- Ta3VB8 in P6/mmm: r2SCAN shear modulus 217 GPa, elastic modulus 521 GPa
- Zr2CN in P4/mmm: r2SCAN shear modulus 184 GPa, elastic modulus 443 GPa
- NH4In8(PH4)I10 in P-4: r²SCAN+rVV10 shear modulus 6 GPa, elastic modulus 16 GPa
- Ga6Sn2GeSe9 in P31m: r²SCAN+rVV10 shear modulus 15 GPa, elastic modulus 39 GPa
- Ac3Ag3As4 in I-43d: r2SCAN shear modulus 28.5 GPa, elastic modulus 75.1 GPa
- PtPo7O16 in C2/c: r2SCAN shear modulus 53 GPa, elastic modulus 125 GPa
- Ti2CdC MAX phase: PBEsol shear modulus 63 GPa, elastic modulus 162 GPa
- Ta4GeC3 in P63/mmc: r²SCAN+rVV10 shear modulus 138 GPa, elastic modulus 353 GPa
- Sb2TeSe2 in P-3m1: r²SCAN+rVV10 shear modulus 17 GPa, elastic modulus 43 GPa
- RbKZrTe3 in C2/m: r²SCAN+rVV10 shear modulus 16 GPa, elastic modulus 40 GPa
- Mg4BeSe5 in I-4: r²SCAN+rVV10 shear modulus 22 GPa, elastic modulus 58 GPa
- Fe3Co4 in P4/mmm: r2SCAN shear modulus 116 GPa, elastic modulus 291 GPa